First-principles data

Formula	Symmetry	Method	Remark	Enthalpy of formation [eV/atom]
Pd<sub>2</sub>Ge<sub>2</sub>TeSe	P2<sub>1</sub>, #4	DFT (LDA)	doubtful: it includes the strain energy of another functional's geometry	-0.34
AuNaH<sub>2</sub>S<sub>2</sub>	Pm, #6	SCAN	doubtful: it includes the strain energy of another functional's geometry	-0.40